crystal  space group  case  method  result
Cs2Cd2SSe2  C2/m, monoclinic  under biaxial strain of +2% in the (100) plane, other dimensions fixed  HSE06  nearest-neighbor distance averaged over all atoms 2.829 angstrom; min. S–1NN distance 2.501 angstrom; maximum first-shell S–neighbour separation r_max 2.501 angstrom
AgSeO3  P21/m  on the lattice of AgTeO3  r2SCAN  nearest-neighbor distance averaged over all atoms 1.882 angstrom; average distance from the Se site to its first coordination shell 1.841 angstrom